{"formula": "Cs₃Na₅Te₈", "sg": "Cm, no. 8", "xc": "DFT-PBEsol", "average distance between Na and its 11 nearest neighbours [Å]": 3.705, "average distance between Cs and its 11 nearest neighbours [Å]": 3.919}